Computed values

RbHf2NbN4 [P63mc] | r2SCAN | mass per unit volume 9.23 g/cm^3 | E_compound − E_competing phases 108 meV per atom | cohesive energy E_c 6.27 eV per atom | density of states at the Fermi energy 0.15 per eV per atom